DFT results

monoclinic HfO₂, (v_O–Zr_Hf) defect complex, O sublattice position coordinated by 3 Hf atoms, mean separation 2.08 Å, total spin magnetization 0 μB (charge state +2), 1 μB (charge state +1)
functional: HISS
offset ΔQ of the potential energy curve minima for charge states +2 and +1: 3.23 amu^½ Å
largest single-atom relaxation between charge states +2 and +1: 0.21 Å

wurtzite GaN (P63mc), Cu on Ga's site, net spin 2 μB at charge 0 and 1 μB at charge -1
functional: r2SCAN meta-GGA
offset ΔQ of the potential energy curve minima for charge states 0 and -1: 1.16 amu^½ Å
largest single-atom relaxation between charge states 0 and -1: 0.08 Å

4H-SiC (P6₃mc, no. 186), Taᵢ defect, overall spin moment 0 μB when the defect charge is +3, 1 μB when it is +2
functional: HISS
offset ΔQ of the potential energy curve minima for charge states +3 and +2: 2.00 amu^½ Å
largest single-atom relaxation between charge states +3 and +2: 0.13 Å

beta-Si₃N₄, As_N defect, N sublattice position coordinated by 3 Si atoms, mean separation 1.74 Å, total spin magnetization 0 μB (charge state 0), 1 μB (charge state -1)
functional: r2SCAN meta-GGA
remark: one charge is never the lowest (negative U)
offset ΔQ of the potential energy curve minima for charge states 0 and -1: 2.65 amu^½ Å
largest single-atom relaxation between charge states 0 and -1: 0.27 Å

low quartz (SiO₂), (Oᵢ–Hᵢ) defect complex, N↑ − N↓ equivalent to 1 μB at q = 0 and 0 μB at q = -1, higher-lying local minimum at q = -1
functional: r2SCAN meta-GGA
offset ΔQ of the potential energy curve minima for charge states 0 and -1: 3.08 amu^½ Å
largest single-atom relaxation between charge states 0 and -1: 0.53 Å

diamond cubic Si (Fd-3m), Au on Si's site next to C on Si's site, net spin 1 μB at charge 0 and 2 μB at charge -1
functional: r2SCAN meta-GGA
remark: the spin is unsure
offset ΔQ of the potential energy curve minima for charge states 0 and -1: 1.25 amu^½ Å
largest single-atom relaxation between charge states 0 and -1: 0.08 Å

wurtzite AlN (P63mc), Be on Al's site next to a vacancy of Al, net spin 1 μB at charge +1 and 0 μB at charge 0, in a metastable form at charge +1
functional: HISS
remark: the same atoms are lower as another defect; may be a broken-symmetry spin state; the spin is unsure
offset ΔQ of the potential energy curve minima for charge states +1 and 0: 2.06 amu^½ Å
largest single-atom relaxation between charge states +1 and 0: 0.46 Å

beta-Ga₂O₃, C_O defect, 3-fold Ga-coordinated O site, mean distance 1.91 Å, total magnetic moment 0 μB for q = +2 and 1 μB for q = +1, metastable configuration for q = +1
functional: HSE06 hybrid DFT
remark: one charge is never the lowest (negative U)
offset ΔQ of the potential energy curve minima for charge states +2 and +1: 2.91 amu^½ Å
largest single-atom relaxation between charge states +2 and +1: 0.21 Å

an O dangling bond (backed by two Al) near the interface of amorphous Al2O3 on monolayer MoS2, 1.2 Å into the amorphous Al2O3 from interface 1
functional: HSE06+D3(BJ)
remark: one site in one model; the defect moves or rebonds away from this site; includes a wider rearrangement of the stack; not converged with the cell's size; its depth differs with its charge; this method missed its lab check; includes rebonding
total mass-weighted displacement, +1/-1: 79.9 amu^½ Å

InGaZnO4 (P2/m), Sn on Ga's site next to a vacancy of O, with its cations ordered, on the O site with 1 Ga + 3 In neighbours at a mean 2.15 Å, net spin 0 μB at charge +3 and 1 μB at charge +2, in a metastable form at charge +2
functional: r2SCAN meta-GGA
remark: one charge is never the lowest (negative U); the pair isn't bound at some charges
offset ΔQ of the potential energy curve minima for charge states +3 and +2: 7.16 amu^½ Å
largest single-atom relaxation between charge states +3 and +2: 0.71 Å